Computed values

According to r²SCAN+rVV10, HfPtS2Se2 [Cm] has a shear modulus (Hill average) of 14.98 GPa, a Young's modulus (Hill average) of 39.40 GPa and a Poisson's ratio (Hill average) of 0.315. At the MACE-MPA-0 (machine-learned potential) level, Si4AsN3O2 [Cc, No. 9] (P1 order with 31% unlike pairs) shows a shear modulus (Hill average) of 58.99 GPa, a Young's modulus (Hill average) of 148.3 GPa, a highest zone-centre vibration of the computed cell of 920.8 cm⁻¹, an energy relative to the P1 order with 54% unlike pairs of -56.90 meV/atom, a Poisson's ratio (Hill average) of 0.257 and a longitudinal speed of sound in a polycrystal of 7.608 km/s. At the PET-OMat-S (machine-learned potential) level, Ir2Rh4Al3Sn3 [Pmmm] shows a shear modulus (Hill average) of 25.02 GPa, a Young's modulus (Hill average) of 71.54 GPa, a Poisson's ratio (Hill average) of 0.430, a longitudinal speed of sound in a polycrystal of 4.302 km/s, a transverse speed of sound in a polycrystal of 1.510 km/s and an elastic Debye temperature of 204.7 K. According to DFT (PBEsol), YGaCl6 (yttrium gallium chloride) [R-3, No. 148] (on the lattice of BiGaCl6) has a shear modulus (Hill average) of 17.99 GPa, a Young's modulus (Hill average) of 42.12 GPa, an elastic constant C11 of 38.82 GPa, an elastic constant C12 of 1.01 GPa and an elastic constant C13 of 17.36 GPa. At the DFT (PBEsol) level, trimanganese silicide [P63/mmc, No. 194] (remark: not the ground state) shows a shear modulus (Hill average) of 63.55 GPa, a Young's modulus (Hill average) of 172.1 GPa, an elastic constant C11 of 271.1 GPa, an elastic constant C12 of 170.8 GPa, an elastic constant C13 of 116.5 GPa and an elastic constant C33 of 425.8 GPa. According to SevenNet-0 (machine-learned potential), BaSiAs2O8 [C2/m, No. 12] has a shear modulus (Hill average) of 41.04 GPa, a Young's modulus (Hill average) of 101.9 GPa, a Poisson's ratio (Hill average) of 0.241, a longitudinal speed of sound in a polycrystal of 5.245 km/s, a transverse speed of sound in a polycrystal of 3.063 km/s and an elastic Debye temperature of 419.4 K. At the PET-OMat-S (machine-learned potential) level, In2Ga3Al2N7 (indium gallium aluminum nitride) [R3m, No. 160] shows a shear modulus (Hill average) of 88.09 GPa, a Young's modulus (Hill average) of 221.8 GPa, an elastic constant C11 of 286.3 GPa, an elastic constant C12 of 87.71 GPa, an elastic constant C13 of 72.62 GPa and an elastic constant C33 of 344.5 GPa. At the PET-OMat-S (machine-learned potential) level, the La-Pd-Cu-Cd compound LaPdCuCd [R3m, No. 160] shows a shear modulus (Hill average) of 22.65 GPa, a Young's modulus (Hill average) of 60.97 GPa, an elastic constant C11 of 106.3 GPa, an elastic constant C12 of 64.60 GPa, an elastic constant C13 of 46.01 GPa and an elastic constant C33 of 80.32 GPa.